Calculated properties

| crystal | symmetry | case | experiment | method | remark | result |
|---|---|---|---|---|---|---|
| Li4TiS4 | I-4 | - | - | hybrid DFT (HSE06) | - | calculated minimum direct energy gap 2.77 eV |
| La3Au4Ge4 | Immm | (1 0 7) surface | - | DFT (r2SCAN) | on (107), nearest to Au and Ge | r2SCAN energy of H2 fragments coadsorbed on neighboring sites -0.53 eV |
| Sr2Ti2As2H3 | I4/mmm | - | - | r2SCAN+rVV10 | - | volume 16.9 A^3/atom |
| HoOF | R-3m | - | - | hybrid DFT (HSE06) | 4f levels left out | calculated minimum direct energy gap 6.80 eV |
| Ba(OH)2 | C2 | - | Ba(OH)2 (phase not stated): density 4.5 g/cm³ (298 K) | r2SCAN+rVV10 | - | crystal density 4.26 g/cm3; energy relative to competing phases 44 meV/atom; cohesive energy (E_coh) 4.46 eV per atom |
| Si: silicon with 2 Si removed, in charge state −1, structure b60836 | - | - | - | DFT (r2SCAN) | - | energy difference ΔE with respect to the starting configuration -1.74 eV |
| AlOBr | Pca21 | - | - | r2SCAN+rVV10 | - | crystal density 3.42 g/cm3; energy relative to competing phases 29 meV/atom; cohesive energy (E_coh) 5.09 eV per atom |
| Si_(1−x)Ge_x (x = 10%) doped with 10^19.45 cm⁻³ In and grown at 425 °C | - | - | - | r2SCAN | - | log₁₀ of the valence-band hole concentration in cm⁻³ 18.96; acceptor ionisation energy 0.0777 eV |
| Yb2SbH | P4/nmm | - | - | r2SCAN+rVV10 | - | crystal density 9.20 g/cm3; cohesive energy (E_coh) 3.47 eV per atom; density of states at the Fermi level 0.602 per eV per atom |
| BaPbSnF6 | Cmcm | - | - | r2SCAN+rVV10 | - | volume 18.5 A^3/atom |
| CeThN3H | P3m1 | - | - | r2SCAN+rVV10 | - | volume 13.5 A^3/atom |
| dimethylmethoxysilane at 200 °C | - | - | - | B3LYP-D3(BJ) | - | E_saddle (oxide) 0.85 eV; reaction energy on oxide -0.28 eV |